Computed values

[r²SCAN+rVV10] monoclinic InUI6 in C2/m, No. 12: states at Fermi level with spin-orbit coupling = 0.26 per eV per atom
[r²SCAN] hexagonal LaNiSi in P63/mmc, No. 194: nearest neighbours (Ni–Si) = 2.33 Å, nearest neighbours (La–Ni) = 3.20 Å
[r²SCAN shifted to the HSE06 gap] Li3Pb2PaS6 in C2/m: refractive index at 589 nm (nearly perpendicular to the ab plane) = 2.55, refractive index at 589 nm (at 7° from a) = 2.74, refractive index at 589 nm (along b) = 2.78
[r²SCAN] KTl2LuF6 in I4/m: electron density of states mass = 0.99 m_e, effective density of conduction states at 300 K = 2.5e+19 per cm³, distance to the next conduction band = 0.66 eV, hole mass = 4.3 m_e, hole density of states mass = 5.5 m_e, effective density of valence states at 300 K = 3.2e+20 per cm³
[r²SCAN] FePd9Sb2 in P4/mmm: plasma frequency = 2.46 eV, rms Fermi velocity = 2.87 ×10⁵ m/s, resistivity times mean free path = 26.6 ×10⁻¹⁶ Ω m², lowest plasma frequency = 2.35 eV, highest plasma frequency = 2.51 eV, resistivity times mean free path along best axis = 26.0 ×10⁻¹⁶ Ω m²
[r²SCAN] cubic Co8IrS8 in Fm-3m, No. 225: nearest neighbours (Co–S) = 2.11 Å, nearest neighbours (Ir–S) = 2.38 Å
[r²SCAN] tetragonal Co8Zn in I4/mmm, No. 139: bulk modulus = 197 GPa
[r²SCAN] G-phase Sc6Ni7Al16: bulk modulus = 123 GPa
[r²SCAN+U] Cs4PaU3O12 in Im-3m: mean electron mass = 2.30 electron masses
[r²SCAN] cubic LuGaF6 in Fm-3m, No. 225: mean Bader charge (Lu) = 2.41 e, mean Bader charge (Ga) = 2.25 e, mean Bader charge (F) = -0.78 e
[r²SCAN] cubic LaPd4Si12 in Im-3, No. 204: absorption of a small sphere in water (400 to 700 nm) = 12 μm²/μm³, absorption of a small sphere in water (700 to 1350 nm) = 5.6 μm²/μm³
[r²SCAN+U+rVV10] CsCd2VCl8 in P-1: volume = 27.2 Å³ per atom
[r²SCAN] trigonal LaHfTaO6 in P-31c, No. 163: field gradient Vzz (O) = 0.86 ×10²¹ V/m², field gradient's asymmetry (O) = 0.46, quadrupole coupling size (O) = 0.533 MHz, highest NQR line (O) = 0.154 MHz
[r²SCAN] tetragonal FeRu4Al5 in P4/mmm, No. 123: nearest neighbours (Ru–Al) = 2.51 Å, nearest neighbours (Fe–Al) = 2.57 Å
[r²SCAN] cubic LaAg2In in Fm-3m, No. 225: nearest neighbours (Ag–In) = 3.12 Å, nearest neighbours (La–Ag) = 3.12 Å
[r²SCAN] Sc6RhAu5 in Cmmm: reflectance (450 nm) = 29 %, reflectance (550 nm) = 29 %, reflectance (633 nm) = 51 %, reflectance (650 nm) = 54 %